Calculated properties

Within r2SCAN+rVV10, Ra3Nb2S7 (I4/mmm) is found to have an unscreened free-carrier plasma energy ħω_p of 2.93 eV, a smallest eigenvalue of the unscreened plasma frequency tensor of 0.27 eV, a lowest plasmon energy ħω_pl of 1.22 eV, an above-plasmon transparency window width of 0.39 eV, a solar absorptivity of the opaque material of 63 % and a daylight transmission at 10 nm thickness of 62 %.
Within r²SCAN, Ti6As2O (C2/m) is found to have an unscreened free-carrier plasma energy ħω_p of 2.69 eV, a smallest eigenvalue of the unscreened plasma frequency tensor of 1.98 eV, a lowest plasmon energy ħω_pl of 18.70 eV, a plasmonic figure of merit −ε′/ε″ at 633 nm of 0.02, a solar absorptivity of the opaque material of 44 % and a daylight transmission at 10 nm thickness of 22 %.
orthorhombic hafnium niobium germanide (Hf2NbGe6) (C222) was studied in r²SCAN, where its unscreened free-carrier plasma energy ħω_p equals 4.54 eV, its smallest eigenvalue of the unscreened plasma frequency tensor equals 4.32 eV, its lowest plasmon energy ħω_pl equals 18.65 eV, its solar absorptivity of the opaque material equals 41 %, its daylight transmission at 10 nm thickness equals 15 % and its spectral width of the hyperbolic regime equals 0.00 eV.
Within r²SCAN, tetragonal intermetallic BaMg9Al2 (I41/amd) is found to have an unscreened free-carrier plasma energy ħω_p of 2.94 eV, a smallest eigenvalue of the unscreened plasma frequency tensor of 2.60 eV, a lowest plasmon energy ħω_pl of 10.68 eV, a plasmonic figure of merit −ε′/ε″ at 633 nm of 0.86, a solar absorptivity of the opaque material of 24 % and a daylight transmission at 10 nm thickness of 17 %.
tetragonal yttrium ruthenium rhodium phosphide (YRuRhP2) (I-4m2) was studied in r²SCAN, where its unscreened free-carrier plasma energy ħω_p equals 4.44 eV, its smallest eigenvalue of the unscreened plasma frequency tensor equals 3.77 eV, its lowest plasmon energy ħω_pl equals 18.50 eV, its solar absorptivity of the opaque material equals 46 %, its daylight transmission at 10 nm thickness equals 30 % and its spectral width of the hyperbolic regime equals 0.00 eV.
Hf6C2N3 (P-31m) was studied in r²SCAN, where its unscreened free-carrier plasma energy ħω_p equals 3.04 eV, its smallest eigenvalue of the unscreened plasma frequency tensor equals 2.84 eV, its lowest plasmon energy ħω_pl equals 17.91 eV, its solar absorptivity of the opaque material equals 55 %, its daylight transmission at 10 nm thickness equals 33 % and its spectral width of the hyperbolic regime equals 0.00 eV.
Within r²SCAN, tetragonal intermetallic FePt2 (I4/mmm) is found to have an unscreened free-carrier plasma energy ħω_p of 7.10 eV, a smallest eigenvalue of the unscreened plasma frequency tensor of 5.52 eV, a plasmonic figure of merit −ε′/ε″ at 633 nm of 0.50, a solar absorptivity of the opaque material of 30 %, a daylight transmission at 10 nm thickness of 17 % and a spectral width of the hyperbolic regime of 0.00 eV.
Within r²SCAN, monoclinic Y2Ru2Ge2C (C2/m) is found to have an unscreened free-carrier plasma energy ħω_p of 3.14 eV, a smallest eigenvalue of the unscreened plasma frequency tensor of 2.58 eV, a lowest plasmon energy ħω_pl of 17.00 eV, a solar absorptivity of the opaque material of 51 %, a daylight transmission at 10 nm thickness of 29 % and a spectral width of the hyperbolic regime of 0.00 eV.
orthorhombic intermetallic LaMgAl (Imma) was studied in r²SCAN, where its unscreened free-carrier plasma energy ħω_p equals 3.78 eV, its smallest eigenvalue of the unscreened plasma frequency tensor equals 2.98 eV, its lowest plasmon energy ħω_pl equals 11.90 eV, its plasmonic figure of merit −ε′/ε″ at 633 nm equals 0.41, its solar absorptivity of the opaque material equals 35 % and its daylight transmission at 10 nm thickness equals 20 %.
Within r²SCAN, hexagonal intermetallic Sr2Pt7Al12 (P-6) is found to have an unscreened free-carrier plasma energy ħω_p of 3.60 eV, a smallest eigenvalue of the unscreened plasma frequency tensor of 2.33 eV, a lowest plasmon energy ħω_pl of 16.38 eV, a plasmonic figure of merit −ε′/ε″ at 633 nm of 0.13, a solar absorptivity of the opaque material of 40 % and a daylight transmission at 10 nm thickness of 29 %.
tetragonal intermetallic YCu12 (I4/mmm) was studied in r²SCAN, where its unscreened free-carrier plasma energy ħω_p equals 5.17 eV, its smallest eigenvalue of the unscreened plasma frequency tensor equals 4.16 eV, its lowest plasmon energy ħω_pl equals 11.29 eV, its plasmonic figure of merit −ε′/ε″ at 633 nm equals 0.90, its solar absorptivity of the opaque material equals 26 % and its daylight transmission at 10 nm thickness equals 31 %.
orthorhombic intermetallic Ca5YGa6 (Immm) was studied in r²SCAN, where its unscreened free-carrier plasma energy ħω_p equals 4.79 eV, its smallest eigenvalue of the unscreened plasma frequency tensor equals 4.51 eV, its lowest plasmon energy ħω_pl equals 11.48 eV, its plasmonic figure of merit −ε′/ε″ at 633 nm equals 0.37, its solar absorptivity of the opaque material equals 35 % and its daylight transmission at 10 nm thickness equals 27 %.